polar orthorhombic HfO₂ (space group Pca2₁), (101)-oriented film, ε = -2% (biaxial), monodomain, x1 along the long cell axis, x3 along P referenced to fluorite by DFT-LDA (remark: not checked against measurements) → stiffness matrix element C11 470 GPa, stiffness matrix element C22 412 GPa, stiffness matrix element C33 405 GPa, stiffness matrix element C23 148 GPa, stiffness matrix element C13 154 GPa, stiffness matrix element C12 206 GPa
α-cristobalite-type SiO₂(101) with a surface fluorine concentration of 4.9 × 10¹⁸ atoms m⁻², C atom (bonded to H, N and C; one of 2 alike) of intact adsorbed pyridine, adsorbate coverage of 0.61 per nm² by PBEsol ΔSCF on r2SCAN+rVV10 geometries (remark: its lab check passed, but had no case like this) → binding energy Eb of the carbon 1s level with respect to the vacuum level of the surface without adsorbates (calibrated to one measured line) 292.40 eV
reaction Ir(EtCp)(chd)* → Ir(cyclo[CH2CHCHCHCHCH])(EtCp)* + H* on Ir(111) precovered with 7.4 O per nm², 1.61 nm² cell, chd: 1,3-cyclohexadiene by r2SCAN+rVV10//rev-vdW-DF2 (remark: the same calculation in rev-vdW-DF2 missed its lab check on clean surfaces' barriers; any barrier to entering the layer is left out) → TS energy vs. gas-phase reactant -1.02 eV
ruthenium metal (Ru) (space group P6₃/mmc), Mo substituting for Ru at the unstable stacking fault for 1/3[11̄00] slip on (0001) by PBEsol on r2SCAN geometries (remark: not checked against measurements; the reference site may not be converged) → E_seg at the site nearest the fault plane, negative for binding -0.092 eV